Cd2HgSe2Te (space group Imm2) / PBEsol / bulk modulus B0 48 GPa
Cu4Si2Se5S (space group Cm, monoclinic) / PET-OMAD-S (machine-learned potential) / bulk modulus B0 75 GPa